{"compound": "bare W(110) surface", "system": "reaction [CH2O]* + HfCp2Me2 → Me* + [CH2O]Hf(C5H5)2Me* (HfCp2Me2 = bis(cyclopentadienyl)dimethylhafnium) at a full inhibitor layer of trimethoxy(propyl)silane (bound by Si(nPr)(OMe)3 → SiC5H13O2* + CH2O* + ½ H2; 2.0 per nm²), supercell area of 1.48 nm²", "method": "r²SCAN+rVV10", "remark": "an unconfirmed saddle", "Bader charge on the reacting W atom in the transition state [e]": 0.28, "Bader charge on the reacting O atom in the transition state [e]": -1.13, "Bader charge on the reacting Hf atom in the transition state [e]": 2.17, "Bader charge on the reacting C atom in the transition state [e]": -0.51}